Computed values

Within LDA on r2SCAN+rVV10 geometries, anatase TiO2 (100) (bulk I41/amd, free-standing slab, 8 cation layers) (2×1 supercell, 4 NH3 adsorbed on each surface per 72 Å² cell) (remark: not checked against measurements) is found to have an E_surf (mean of both faces, relative to the crystal and free NH3 at 0 K) of 0.0 J/m2 and a [E(slab + n NH3) − E(bare slab) − n E(NH3)]/n of -1.036 eV.
Within r2SCAN, polar o-Hf0.25Zr0.75O2 with 3.12% of the cations replaced by Si (all stresses relaxed to zero, one SQS model Zr24Hf7SiO64, homogeneous (not domain-wall) switching with polar and spacer layers swapped) (remark: not checked against measurements; another path to the same state is lower) is found to have an energy barrier for polarization reversal of 51.8 meV per formula unit.
Within LAK on r2SCAN geometries, an O atom (bonded to 1 Ga and 2 Zn at 1.83 to 1.96 Å) in amorphous gallium-zinc oxide (1:1 Ga:Zn) (pristine structure from quench run 5) (remark: such values missed their lab check; a learned potential made the glass; the sign means little, as η is near 1) is found to have a C_Q(¹⁷O) of -4.70 MHz.
Yttrium at the hafnium position complexed with tantalum at the hafnium position (Y(Hf)–Ta(Hf)) in monoclinic hafnia (charge -1, spin 1/2, about C1 symmetry, nucleus: Ta with 7 O at 2.00 to 2.24 Å, part of the defect and with the most spin) was studied in HSE06 (remark: transition-metal guests' couplings missed their lab check; much of the isotropic part may be the PAW potential's error; the PAW potential made test molecules' isotropic parts too large; the orbital term is left out, and may be large; the isotropic part lacks core polarization; in a test radical the isotropic part was over 25% off the all-electron value), where its ¹⁸¹Ta principal hyperfine constant of smallest magnitude equals -340 MHz, its intermediate-magnitude principal value of the ¹⁸¹Ta hyperfine coupling tensor equals -443 MHz and its principal ¹⁸¹Ta hyperfine coupling constant (largest in magnitude) equals -604 MHz.
defect-free fcc Ir (pulled normal to (210) at 0 K with the lateral lattice held and no shear, in its smallest cell, which allows no slip) was studied in RPBE (remark: not checked against measurements), where its theoretical strength σ_th (maximum normal stress in tension) equals 42.5 GPa.
Within harmonic transition-state theory on r2SCAN+rVV10//rev-vdW-DF2, the reaction Rh(cod)(Cp)* → Rh(Cp)* + cod* on Rh(211) precovered with 11.2 H per nm² (1.78 nm² cell, cod: 1,5-cyclooctadiene) (remark: the same calculation in rev-vdW-DF2 missed its lab check on clean surfaces' barriers; DFT didn't follow the whole path; the slab's lower magnetic state isn't used; may be too fast, as any rise to the separated fragments isn't counted) is found to have a log₁₀ of the reaction probability per gas-surface collision at 300 °C, without blocking by the layer of 0.0.
a single Co adatom on the Al(111) surface whose outermost layer is one-quarter Ga was studied in r2SCAN+rVV10 (remark: this method missed its lab check on metal adatoms; the adatom is metastable, as it's lower once it enters or rearranges the surface; functionals disagree on its spin; the added element's arrangement is assumed), where its energy of adsorption from the free atom (negative for stable adsorption) equals -3.185 eV.
Within HSE06, interstitial H near the Si(111)/Si3N4 interface (amorphous Si3N4 layer, 0.1 Å away from interface 2, bonded to 1 nitrogen when the charge is +1 and to 1 silicon when it is -1) (remark: one site in one model; this method missed its lab check) is found to have a (0/-1) charge transition level above the VBM of amorphous Si3N4 of 1.98 eV and a (0/-1) charge transition level below the CBM of amorphous Si3N4 of 2.46 eV.
A Cl atom (bonded to Ta; Cl-Ta 2.32 Å) of intact adsorbed TaCl5 on bare m-ZrO2(-111) surface (coverage 0.75 × 10¹⁴ cm⁻²) was studied in HSE06 ΔSCF on r2SCAN+rVV10 geometries (remark: its lab check passed, but had no case like this), where its Cl 2p3/2 BE (vs. E_vac of the adsorbate-free surface, one-point calibration to experiment) equals 203.69 eV.
A C atom (in CH3; bonded to 3 H, and to Si of the surface) of reacted AlMe3 (split into C2H6AlCl (with Cl from the slab, with no bond to the surface) and CH3 (on Si)) on (101) face of alpha-cristobalite (SiO2) bearing 4.9 chlorine atoms per square nanometer (coverage 0.61 × 10¹⁴ cm⁻²) was studied in r2SCAN ΔSCF on r2SCAN+rVV10 geometries (remark: its lab check passed, but had no case like this; other products may be lower), where its C 1s BE (vs. E_vac of the adsorbate-free surface, one-point calibration to experiment) equals 289.68 eV.
Rhodium at the magnesium position (Rh(Mg)) in magnesia (charge +2, spin 1/2, about D4h symmetry, nucleus: Mg with 6 O at 2.05 to 2.15 Å, 3.03 Å from the atom with the most spin, mean of 4 alike) was studied in HSE06 (remark: the isotropic part lacks core polarization), where its isotropic hyperfine constant a(²⁵Mg) equals -1.62 MHz and its anisotropic ²⁵Mg hyperfine coupling constant b (A∥ = a + 2b) equals -0.34 MHz.
An O atom (neighbours Ga at 1.87 Å (which has 4 O), Zn at 2.09 Å (4 O), In at 2.15 Å (5 O), In at 2.27 Å (6 O); 2.25 Å from the defect) at an O vacancy (charge +2; the missing O was bonded to 2 In, 1 Ga and 1 Zn; nearest metals In at 2.0 Å, Zn at 2.1 Å, Ga at 2.3 Å, In at 2.8 Å and In at 2.8 Å) in a-InGaZnO4 obtained at a quenching rate of 3 K ps⁻¹ (spectral broadening 1 eV, measured ZnO peak used as the energy calibration standard) was studied in r2SCAN with half a core hole (remark: not checked against measurements; a learned potential made the glass; includes a lasting rearrangement of the glass), where its O K-edge absorption cross section at the 1st of 2 peaks equals 1.01 Mb and its absolute height of the 2nd of 2 peaks in the oxygen K-edge absorption spectrum equals 1.12 Mb.
Within ωB97X-D3(BJ), gaseous Hf(NiPr2)(OMe)3⁻ (doublet, anion of: (diisopropylamido)trimethoxohafnium) (remark: the ion is at best metastable) is found to have a vibrational zero-point energy of 8.653 eV.
Within HSE06, magnesium at the gallium position complexed with lithium at the gallium position (Mg(Ga)–Li(Ga)) in gallium(III) nitride (charge -1, spin 1, about Cs symmetry, nucleus: Ga with 4 N at 1.92 to 1.96 Å, 5.13 Å from the atom with the most spin) (remark: the isotropic part lacks core polarization) is found to have a smallest-magnitude principal value of the ⁶⁹Ga hyperfine tensor of -45.3 MHz, an intermediate-magnitude principal value of the ⁶⁹Ga hyperfine tensor of -48.4 MHz and a largest-magnitude principal value of the ⁶⁹Ga hyperfine tensor of -49.5 MHz.
Within HSE06, a hafnium vacancy defect complexed with titanium at the hafnium position (Vac(Hf)–Ti(Hf)) in zircon-type hafnium orthosilicate (charge -1, spin 1/2, about C1 symmetry, nucleus: Si with 4 O at 1.63 Å, 3.41 Å from the atom with the most spin) (remark: this charge is never the stable one) is found to have a ∫(ρ↑ − ρ↓) dV over the atom's Voronoi cell of -0.001 electrons.
an isolated Rh adatom on a 1T-PtS2 monolayer was studied in transition-state theory on rev-vdW-DF2 with r2SCAN+rVV10's prefactor (remark: the same calculation in r2SCAN+rVV10 missed its lab check on barriers), where its k_hop per path along the easiest direction (T = 25 °C) equals 1.2e+07 s⁻¹, its k_hop per path along the easiest direction (T = 100 °C) equals 1.7e+08 s⁻¹, its k_hop per path along the easiest direction (T = 250 °C) equals 3.2e+09 s⁻¹ and its k_hop per path along the easiest direction (T = 400 °C) equals 1.6e+10 s⁻¹.